Formula & Space group & Case & Method & Remark & Result \\
\hline
TiMoN2 & P63/mmc & +0.75% shear strain between [1-100] and [0001] & r²SCAN & - & mean distance to the nearest neighbour 2.150 Å; shortest distance from N to its first shell of neighbours 2.146 Å; longest distance from N to its first shell of neighbours 2.174 Å \\
ScTeCl & - & free-standing 2D crystal & HSE06 & doubtful & ionization potential 6.0 eV \\
Mg$_{2}$CuInSe$_{4}$ & #1 & Cm order with 46% unlike pairs & PBEsol & - & calculated band gap 0.0 eV \\
magnesium germanium phosphide & #122 & +3% biaxial strain in the (001) plane & HSE06 & - & onset of strong absorption (10 per μm) 2.970 eV; reflectance at 589 nm 26.22 %; refractive index at 589 nm 3.099; extinction coefficient at 589 nm 0.000; refractive index at 193 nm 2.080; extinction coefficient at 193 nm 2.556 \\